Relaxed structures from a DFT study of Ag on Sn's site in SnO2 (P42/mnm)

They can include metastable forms and reference structures, such as a clean host or a free molecule. Learned potentials proposed many of the starting structures, and made any amorphous part.

A periodic cell (AgO80Sn39, charge -2, net moment 1 μB), relaxed in HSE06:
120
Lattice="9.5191 -4.7596 -6.4013 -4.7596 -9.5191 6.4013 -9.5191 4.7596 -6.4013" pbc="T T T"
O 0.932 -0.915 -11.206
O 1.471 -3.302 -9.594
Sn -0.024 -0.026 -9.598
O -3.301 1.473 -9.587
O -1.421 -1.424 -9.457
O -3.893 -5.76 -7.962
O -0.903 -3.853 -7.977
O 3.836 -3.83 -7.994
Sn -2.388 -2.388 -8.004
Sn 2.382 -2.377 -7.998
O -3.848 -0.897 -7.977
O 0.967 -0.894 -7.983
O -5.684 0.93 -8.01
O -3.288 -8.086 -6.393
O -1.458 -6.235 -6.396
O 3.288 -6.217 -6.409
Sn -4.763 -4.761 -6.394
Sn 0.003 -4.772 -6.402
Sn 4.775 -4.773 -6.396
O -3.308 -3.307 -6.368
O 1.458 -3.303 -6.401
O 6.218 -3.289 -6.416
O -6.216 -1.459 -6.399
O -1.457 -1.458 -6.385
Sn -4.763 0.012 -6.403
Sn -0.001 -0.004 -6.404
O -8.048 1.46 -6.415
O -3.302 1.478 -6.398
O -5.669 -8.59 -4.805
O -0.923 -8.603 -4.8
O 3.828 -8.605 -4.797
Sn -7.14 -7.159 -4.8
Sn -2.391 -7.153 -4.798
Sn 2.397 -7.145 -4.799
Ag 7.139 -7.139 -4.801
O -3.845 -5.693 -4.795
O 0.929 -5.69 -4.8
O 5.64 -5.637 -4.8
O -0.917 -3.853 -4.801
O -5.691 -3.839 -4.795
O 3.822 -3.824 -4.801
Sn -7.141 -2.376 -4.799
Sn -2.38 -2.38 -4.801
Sn 2.381 -2.383 -4.803
O -8.582 -0.936 -4.8
O -3.843 -0.906 -4.801
O 0.931 -0.92 -4.807
O -5.689 0.93 -4.802
Sn -7.156 2.385 -4.803
O -1.448 -10.981 -3.204
Sn 0 -9.52 -3.201
Sn 4.765 -9.511 -3.177
O -3.302 -8.086 -3.204
O 1.445 -8.057 -3.203
O -6.225 -6.211 -3.211
O -1.457 -6.237 -3.204
O 3.288 -6.22 -3.187
Sn -9.519 -4.759 -3.204
Sn -4.759 -4.756 -3.198
Sn 0.004 -4.772 -3.199
Sn 4.774 -4.773 -3.206
O -8.068 -3.303 -3.203
O -3.303 -3.301 -3.217
O 1.456 -3.3 -3.203
O -10.977 -1.471 -3.186
O -6.217 -1.457 -3.201
O -1.451 -1.452 -3.234
Sn -9.535 0.013 -3.206
Sn -4.763 0.013 -3.2
O -3.301 1.475 -3.206
O 6.134 -8.139 -2.973
Sn 2.396 -11.886 -1.602
O 0.922 -10.437 -1.6
O 3.757 -8.651 -1.561
O -5.65 -8.552 -1.58
O -0.924 -8.603 -1.601
Sn -2.396 -7.154 -1.603
Sn -7.123 -7.125 -1.597
Sn 2.374 -7.146 -1.592
O -8.595 -5.675 -1.6
O -3.869 -5.726 -1.62
O 0.924 -5.689 -1.592
O -5.727 -3.865 -1.619
O -0.911 -3.862 -1.625
O -10.442 -3.841 -1.601
Sn -11.915 -2.393 -1.598
Sn -7.142 -2.382 -1.604
Sn -2.372 -2.372 -1.598
Sn 2.386 -2.373 -1.608
O -8.595 -0.93 -1.608
O -3.857 -0.906 -1.624
O 1.003 -0.868 -1.64
O -1.375 -1.38 -0.227
O -3.339 -3.335 -0.144
O -1.451 -10.975 0.002
O 3.289 -10.974 0.019
Sn -0.001 -9.519 0.003
O -3.295 -8.068 0.01
O 1.442 -8.058 0.009
O -10.964 -6.221 0.002
O -6.217 -6.193 0.004
O -1.458 -6.233 -0.014
Sn -9.519 -4.758 0
Sn -4.735 -4.734 -0.004
Sn -0.015 -4.746 0.005
O -8.071 -3.298 0.003
Sn -0.006 -0.008 -0.024
O 0.922 -10.444 1.6
O -5.674 -8.585 1.594
O -0.922 -8.594 1.6
Sn -7.128 -7.126 1.597
Sn -2.379 -7.12 1.599
O -8.596 -5.676 1.599
O -3.85 -5.689 1.604
O -0.881 -3.882 1.6
O -1.442 -10.981 3.191
Sn -4.756 -9.518 3.194
O -3.289 -8.064 3.182
O -6.231 -6.192 3.192
O -5.626 -8.519 4.762

A periodic cell (AgO80Sn39, charge -1, net moment 2 μB), relaxed in HSE06:
120
Lattice="9.5191 -4.7596 -6.4013 -4.7596 -9.5191 6.4013 -9.5191 4.7596 -6.4013" pbc="T T T"
O 0.942 -0.944 -11.127
O 1.471 -3.322 -9.593
O -1.469 -1.464 -9.59
Sn 0 0 -9.609
O -3.323 1.472 -9.592
O -3.835 -5.67 -8.008
O -0.921 -3.835 -8.002
O 3.833 -3.84 -7.996
Sn -2.386 -2.38 -8.003
Sn 2.378 -2.379 -8.001
O -3.848 -0.921 -7.999
O 0.922 -0.923 -7.994
O -5.693 0.923 -8
O -3.261 -8.023 -6.401
O -1.444 -6.206 -6.401
O 3.302 -6.218 -6.401
Sn -4.76 -4.768 -6.401
Sn 0 -4.758 -6.401
Sn 4.768 -4.761 -6.401
O -3.305 -3.303 -6.401
O 1.457 -3.303 -6.401
O 6.209 -3.294 -6.401
O -6.221 -1.456 -6.401
O -1.465 -1.459 -6.401
Sn -4.768 0.007 -6.401
Sn 0 0 -6.401
O -8.056 1.449 -6.401
O -3.306 1.46 -6.401
O -0.909 -8.597 -4.793
O 3.834 -8.597 -4.802
Sn -7.128 -7.151 -4.8
Sn -2.384 -7.146 -4.804
Sn 2.38 -7.14 -4.802
Sn 7.144 -7.133 -4.804
O -3.835 -5.67 -4.795
O 0.926 -5.682 -4.802
O 5.668 -5.682 -4.793
O -5.68 -3.833 -4.803
O -0.921 -3.835 -4.801
O 3.833 -3.84 -4.807
Sn -7.14 -2.38 -4.802
Sn -2.386 -2.38 -4.8
Sn 2.378 -2.379 -4.801
O -8.599 -0.927 -4.803
O -3.848 -0.921 -4.804
O 0.922 -0.923 -4.809
O -5.693 0.923 -4.803
Sn -7.151 2.391 -4.8
O -5.702 -8.575 -4.726
O -1.437 -10.992 -3.191
Sn 0.007 -9.527 -3.199
Sn 4.758 -9.518 -3.203
O -3.291 -8.055 -3.189
O 1.461 -8.063 -3.2
O 6.212 -8.061 -3.205
O -6.231 -6.198 -3.191
O -1.453 -6.218 -3.205
O 3.298 -6.217 -3.2
Sn -9.512 -4.767 -3.202
Sn -4.761 -4.758 -3.199
Sn 0.001 -4.762 -3.203
Sn 4.752 -4.752 -3.199
O -8.058 -3.303 -3.202
O -3.307 -3.301 -3.197
O 1.471 -3.322 -3.21
O -10.972 -1.459 -3.197
O -6.221 -1.457 -3.202
O -1.469 -1.464 -3.213
Sn -9.518 -0.002 -3.199
Sn -4.767 0.008 -3.202
Sn 0 0 -3.194
O -3.323 1.472 -3.211
O 0.942 -0.944 -1.676
Sn 2.391 -11.91 -1.602
O 0.933 -10.442 -1.599
O -5.682 -8.597 -1.593
O -0.912 -8.598 -1.598
O 3.839 -8.592 -1.599
Sn -7.138 -7.14 -1.6
Sn -2.374 -7.139 -1.602
Sn 2.38 -7.14 -1.6
O -8.593 -5.679 -1.595
O -3.839 -5.684 -1.6
O 0.92 -5.687 -1.599
O -10.428 -3.837 -1.609
O -5.686 -3.837 -1.599
O -0.925 -3.849 -1.607
Sn -11.903 -2.387 -1.597
Sn -7.139 -2.38 -1.6
Sn -2.376 -2.373 -1.597
Sn 2.368 -2.369 -1.602
O -8.593 -0.922 -1.599
O -3.851 -0.923 -1.609
O -1.454 -10.979 0
O 3.296 -10.968 0
Sn 0.008 -9.527 0
O -3.295 -8.061 0
O 1.461 -8.063 0
O -10.969 -6.226 0
O -6.217 -6.217 0
O -1.455 -6.217 0
Sn -9.528 -4.759 0
Sn -4.759 -4.762 0
Sn 0 -4.751 0
O -8.062 -3.301 0
O -3.316 -3.313 0
O -1.499 -1.496 0
Ag 0 0 0
O 0.933 -10.443 1.599
O -5.682 -8.596 1.593
O -0.912 -8.598 1.597
Sn -7.138 -7.14 1.6
Sn -2.374 -7.139 1.601
O -8.593 -5.679 1.595
O -3.839 -5.684 1.6
O -0.925 -3.849 1.607
O -1.437 -10.992 3.19
O -3.291 -8.055 3.189
O -6.231 -6.198 3.191
O -5.702 -8.576 4.726

A periodic cell (AgO80Sn39, charge +1), relaxed in HSE06:
120
Lattice="9.5191 -4.7596 -6.4013 -4.7596 -9.5191 6.4013 -9.5191 4.7596 -6.4013" pbc="T T T"
O 0.9 -0.896 -11.25
O 1.441 -3.278 -9.618
O -1.447 -1.454 -9.599
Sn 0 0 -9.594
O -3.271 1.44 -9.618
O -3.84 -5.69 -8
O -0.927 -3.85 -7.999
O 3.84 -3.835 -8.01
Sn -2.376 -2.384 -7.997
Sn 2.377 -2.382 -8.004
O -3.828 -0.924 -8.005
O 0.922 -0.922 -8.006
O -5.663 0.921 -8.006
O -3.347 -8.099 -6.402
O -1.492 -6.253 -6.402
O 3.301 -6.217 -6.402
Sn -4.759 -4.757 -6.402
Sn -0.005 -4.768 -6.402
Sn 4.754 -4.759 -6.402
O -3.301 -3.304 -6.402
O 1.456 -3.306 -6.402
O 6.211 -3.296 -6.402
O -6.215 -1.458 -6.402
O -1.452 -1.46 -6.402
Sn -4.747 -0.009 -6.402
Sn 0 0 -6.402
O -8.052 1.451 -6.402
O -3.295 1.457 -6.402
O -5.659 -8.623 -4.849
O -0.933 -8.6 -4.808
O 3.846 -8.595 -4.802
Sn -7.157 -7.122 -4.814
Sn -2.39 -7.148 -4.785
Sn 2.38 -7.14 -4.801
Sn 7.15 -7.132 -4.785
O -3.84 -5.69 -4.805
O 0.914 -5.684 -4.802
O 5.693 -5.679 -4.808
O -5.681 -3.842 -4.8
O -0.927 -3.85 -4.805
O 3.841 -3.835 -4.795
Sn -7.139 -2.38 -4.802
Sn -2.376 -2.384 -4.808
Sn 2.378 -2.382 -4.801
O -8.597 -0.918 -4.8
O -3.828 -0.924 -4.8
O 0.922 -0.922 -4.798
O -5.664 0.92 -4.799
Sn -7.121 2.362 -4.815
O -1.487 -10.96 -3.217
Sn -0.008 -9.51 -3.204
Sn 4.764 -9.517 -3.199
O -3.312 -8.065 -3.198
O 1.457 -8.061 -3.203
O 6.224 -8.059 -3.198
O -6.199 -6.242 -3.216
O -1.464 -6.221 -3.198
O 3.303 -6.218 -3.203
Sn -9.527 -4.75 -3.199
Sn -4.755 -4.758 -3.204
Sn -0.004 -4.762 -3.2
Sn 4.769 -4.769 -3.204
O -8.062 -3.302 -3.2
O -3.295 -3.299 -3.205
O 1.44 -3.278 -3.187
O -10.983 -1.461 -3.205
O -6.216 -1.458 -3.201
O -1.446 -1.455 -3.205
Sn -9.523 -0.002 -3.204
Sn -4.751 -0.01 -3.199
Sn 0.001 0 -3.21
O -3.272 1.44 -3.186
Sn 2.362 -11.882 -1.589
O 0.905 -10.44 -1.604
O -5.68 -8.597 -1.605
O -0.931 -8.595 -1.604
O 3.838 -8.601 -1.603
Sn -7.136 -7.138 -1.602
Sn -2.382 -7.136 -1.596
Sn 2.38 -7.14 -1.601
O -8.599 -5.685 -1.609
O -3.832 -5.67 -1.598
O 0.922 -5.678 -1.603
O -10.452 -3.841 -1.595
O -5.673 -3.836 -1.601
O -0.919 -3.83 -1.599
Sn -11.909 -2.388 -1.619
Sn -7.139 -2.38 -1.602
Sn -2.369 -2.372 -1.619
Sn 2.399 -2.397 -1.589
O -8.605 -0.925 -1.601
O -3.826 -0.919 -1.595
O 0.9 -0.897 -1.555
O -1.464 -10.977 -0.001
O 3.293 -10.971 -0.001
Sn -0.012 -9.511 -0.001
O -3.307 -8.059 -0.001
O 1.456 -8.062 -0.001
O -10.969 -6.224 -0.001
O -6.214 -6.214 -0.001
O -1.458 -6.216 -0.001
Sn -9.513 -4.761 -0.001
Sn -4.754 -4.751 -0.001
Sn 0 -4.762 -0.001
O -8.059 -3.303 -0.001
O -3.267 -3.266 -0.001
O -1.411 -1.42 -0.001
Ag 0 0 -0.001
O 0.904 -10.441 1.603
O -5.68 -8.597 1.603
O -0.93 -8.595 1.602
Sn -7.136 -7.138 1.6
Sn -2.382 -7.136 1.594
O -8.599 -5.685 1.607
O -3.831 -5.67 1.596
O -0.919 -3.83 1.596
O -1.488 -10.959 3.214
O -3.312 -8.065 3.196
O -6.199 -6.242 3.215
O -5.659 -8.624 4.847

A periodic cell (AgO80Sn39, net moment 1 μB), relaxed in HSE06:
120
Lattice="9.5191 -4.7596 -6.4013 -4.7596 -9.5191 6.4013 -9.5191 4.7596 -6.4013" pbc="T T T"
O 0.961 -0.959 -11.113
O 1.473 -3.328 -9.585
O -1.461 -1.456 -9.589
Sn 0.018 -0.018 -9.596
O -3.28 1.446 -9.616
O -3.843 -5.686 -8.008
O -0.929 -3.849 -7.997
O 3.841 -3.846 -7.996
Sn -2.384 -2.384 -7.999
Sn 2.382 -2.39 -7.991
O -3.841 -0.923 -8.003
O 0.929 -0.93 -7.986
O -5.68 0.928 -8.007
O -3.333 -8.089 -6.403
O -1.485 -6.247 -6.402
O 3.303 -6.217 -6.402
Sn -4.763 -4.764 -6.406
Sn -0.01 -4.771 -6.399
Sn 4.764 -4.759 -6.4
O -3.306 -3.307 -6.403
O 1.454 -3.311 -6.392
O 6.212 -3.295 -6.407
O -6.219 -1.456 -6.404
O -1.46 -1.462 -6.403
Sn -4.759 0.002 -6.406
Sn 0 0 -6.402
O -8.054 1.451 -6.397
O -3.301 1.462 -6.413
O -5.653 -8.627 -4.82
O -0.931 -8.603 -4.8
O 3.849 -8.585 -4.811
Sn -2.398 -7.159 -4.792
Sn -7.132 -7.146 -4.82
Sn 2.379 -7.139 -4.803
Sn 7.159 -7.123 -4.792
O -3.838 -5.685 -4.805
O 0.916 -5.684 -4.8
O 5.687 -5.678 -4.802
O -5.678 -3.837 -4.802
O -0.931 -3.85 -4.805
O 3.835 -3.837 -4.796
Sn -7.137 -2.38 -4.802
Sn -2.384 -2.383 -4.807
Sn 2.372 -2.379 -4.794
O -8.6 -0.926 -4.799
O -3.838 -0.922 -4.805
O 0.916 -0.918 -4.797
O -5.682 0.914 -4.804
Sn -7.13 2.37 -4.789
O -1.436 -10.997 -3.184
Sn -0.002 -9.521 -3.201
Sn 4.76 -9.514 -3.207
O -3.308 -8.054 -3.187
O 1.458 -8.062 -3.204
O 6.221 -8.059 -3.204
O -6.2 -6.234 -3.216
O -1.461 -6.221 -3.203
O 3.299 -6.216 -3.203
Sn -9.519 -4.761 -3.202
Sn -4.753 -4.758 -3.204
Sn -0.006 -4.762 -3.199
Sn 4.76 -4.759 -3.201
O -8.058 -3.304 -3.201
O -3.298 -3.299 -3.2
O 1.441 -3.286 -3.187
O -10.98 -1.461 -3.199
O -6.217 -1.457 -3.2
O -1.451 -1.465 -3.217
Sn -9.519 -0.006 -3.196
Sn -4.757 0.001 -3.202
O -3.322 1.477 -3.219
Sn 2.371 -11.889 -1.614
O 0.923 -10.433 -1.599
O -5.675 -8.602 -1.606
O -0.921 -8.597 -1.598
O 3.841 -8.594 -1.604
Sn -7.13 -7.14 -1.609
Sn -2.375 -7.136 -1.597
Sn 2.378 -7.14 -1.601
O -8.594 -5.683 -1.607
O -3.828 -5.669 -1.599
O 0.919 -5.682 -1.601
O -10.446 -3.842 -1.601
O -5.675 -3.835 -1.603
O -0.921 -3.834 -1.598
Sn -11.918 -2.396 -1.611
Sn -7.138 -2.38 -1.6
Sn -2.361 -2.361 -1.611
Sn 2.373 -2.373 -1.583
O -8.608 -0.935 -1.592
O -3.828 -0.917 -1.603
O 0.893 -0.893 -1.584
O -1.457 -10.982 0.01
O 3.295 -10.971 -0.007
Sn 0 -9.522 0.003
O -3.299 -8.058 0
O 1.46 -8.063 0.001
O -10.971 -6.225 0.004
O -6.213 -6.209 -0.012
O -1.453 -6.213 0
Sn -9.523 -4.76 -0.003
Sn 0.004 -4.755 0.002
Sn -4.748 -4.748 -0.004
O -8.062 -3.302 -0.001
O -3.274 -3.272 -0.002
O -1.425 -1.43 0
Ag 0 0 -0.001
O 0.921 -10.448 1.604
O -5.688 -8.589 1.582
O -0.918 -8.596 1.6
Sn -7.141 -7.13 1.588
Sn -2.375 -7.136 1.596
O -8.6 -5.674 1.593
O -3.83 -5.671 1.593
O -0.916 -3.833 1.604
O -1.479 -10.966 3.212
Sn -4.777 -9.502 3.193
O -3.298 -8.064 3.185
O -6.231 -6.192 3.182
O -5.719 -8.56 4.71

A periodic cell (AgO80Sn39, charge -1, net moment 2 μB), relaxed in HSE06:
120
Lattice="9.5191 -4.7596 -6.4013 -4.7596 -9.5191 6.4013 -9.5191 4.7596 -6.4013" pbc="T T T"
O 0.931 -0.917 -11.203
O 1.469 -3.305 -9.596
Sn -0.011 -0.012 -9.601
O -3.302 1.471 -9.594
O -1.436 -1.437 -9.527
O -3.852 -5.703 -7.992
O -0.915 -3.849 -7.99
O 3.839 -3.833 -7.998
Sn -2.38 -2.38 -8.009
Sn 2.382 -2.379 -8
O -3.844 -0.911 -7.99
O 0.942 -0.909 -7.993
O -5.68 0.927 -8.007
O -3.302 -8.073 -6.401
O -1.459 -6.228 -6.399
O 3.291 -6.215 -6.408
Sn -4.759 -4.759 -6.402
Sn 0 -4.766 -6.403
Sn 4.767 -4.764 -6.399
O -3.302 -3.303 -6.394
O 1.456 -3.301 -6.402
O 6.217 -3.289 -6.41
O -6.215 -1.459 -6.402
O -1.457 -1.458 -6.394
Sn -4.759 0.005 -6.403
Sn 0 -0.002 -6.402
O -8.05 1.455 -6.408
O -3.3 1.468 -6.399
O -5.673 -8.589 -4.802
O -0.923 -8.601 -4.802
O 3.829 -8.603 -4.802
Sn -7.14 -7.148 -4.802
Sn -2.387 -7.148 -4.802
Sn 2.389 -7.14 -4.802
Ag 7.14 -7.14 -4.802
O -3.839 -5.686 -4.802
O 0.923 -5.685 -4.802
O 5.644 -5.641 -4.802
O -5.682 -3.838 -4.802
O -0.921 -3.845 -4.802
O 3.826 -3.824 -4.802
Sn -7.137 -2.38 -4.802
Sn -2.38 -2.38 -4.802
Sn 2.378 -2.381 -4.802
O -8.585 -0.937 -4.802
O -3.838 -0.916 -4.802
O 0.923 -0.922 -4.802
O -5.682 0.925 -4.802
Sn -7.148 2.379 -4.802
O -1.453 -10.979 -3.203
Sn 0 -9.52 -3.202
Sn 4.771 -9.508 -3.2
O -3.303 -8.073 -3.203
O 1.453 -8.06 -3.203
O -6.22 -6.214 -3.207
O -1.459 -6.228 -3.204
O 3.291 -6.215 -3.195
Sn -9.519 -4.76 -3.202
Sn -4.759 -4.759 -3.202
Sn 0 -4.766 -3.2
Sn 4.767 -4.764 -3.205
O -8.061 -3.306 -3.202
O -3.302 -3.303 -3.209
O 1.456 -3.301 -3.201
O -10.976 -1.471 -3.193
O -6.215 -1.459 -3.201
O -1.457 -1.458 -3.209
Sn -9.526 0.004 -3.205
Sn -4.759 0.005 -3.2
Sn 0 -0.002 -3.202
O -3.3 1.468 -3.204
O 6.196 -8.082 -3.126
Sn 2.388 -11.892 -1.603
O 0.923 -10.438 -1.602
O -5.667 -8.577 -1.591
O -0.923 -8.601 -1.602
O 3.818 -8.611 -1.592
Sn -7.131 -7.132 -1.599
Sn -2.387 -7.147 -1.603
Sn 2.378 -7.141 -1.599
O -8.596 -5.679 -1.6
O -3.852 -5.703 -1.611
O 0.922 -5.687 -1.597
O -5.701 -3.851 -1.61
O -10.442 -3.841 -1.6
O -0.915 -3.849 -1.613
Sn -11.906 -2.388 -1.6
Sn -7.141 -2.382 -1.603
Sn -2.379 -2.38 -1.595
Sn 2.382 -2.379 -1.603
O -8.598 -0.927 -1.605
O -3.844 -0.912 -1.613
O 0.942 -0.909 -1.61
O -3.323 -3.323 -0.076
O -1.436 -1.438 -0.076
O -1.457 -10.973 0
O 3.299 -10.973 0.005
Sn 0 -9.52 0
O -3.299 -8.066 0.005
O 1.458 -8.066 0
O -10.972 -6.219 0.001
O -6.216 -6.207 0.001
O -1.457 -6.231 -0.009
Sn -9.519 -4.76 0
Sn -0.007 -4.756 0.002
Sn -4.748 -4.748 -0.002
O -8.066 -3.301 0.001
Sn -0.011 -0.012 -0.002
O 0.921 -10.442 1.6
O -5.679 -8.594 1.599
O -0.921 -8.597 1.6
Sn -7.131 -7.131 1.6
Sn -2.378 -7.131 1.6
O -8.595 -5.679 1.6
O -3.845 -5.69 1.6
O -0.883 -3.879 1.599
O -1.457 -10.973 3.199
O -3.299 -8.066 3.194
O -6.216 -6.207 3.199
O -5.667 -8.577 4.79
